Within TASK, the (11-20) facet of ScRbS<sub>2</sub> (R-3m) (film thickness 9.5 Å) is found to have a calculated band gap of 2.6 eV.